Computed values

formula & symmetry & method & average distance from the Hf site to its 8 nearest neighbors [angstrom] \\
\hline
ordered HfI$_{1.5}$Br$_{1.5}$ & Pm, no. 6 & PBE+D3(BJ) & 2.860 \\
Pt4HfSi3 & Pm & PBEsol & 2.793 \\
HfMoTe$_4$ & Pm, no. 6 & rVV10 & 3.107 \\